PET-MAD-S 1.6 (machine-learned potential) predicts that NaMgAs [P4/nmm] has a bulk modulus of 37 GPa.
As measured, ZrC (Fm-3m) has a bulk modulus of 226 GPa (initial value from lattice parameter compression, shock-based marker pressure scale, high-pressure X-ray diffraction). DFT (PBEsol) predicts that zinc-blende ZrC [F-43m] has a bulk modulus of 154 GPa.
DFT (PBEsol) gives MgGa2GeN4 [Pmm2] a bulk modulus of 165 GPa.
Experimentally, GaP (zincblende, F-43m) has a bulk modulus of 88.7 GPa. rev-vdW-DF2 predicts that GaP [P-6m2] has a bulk modulus of 41 GPa.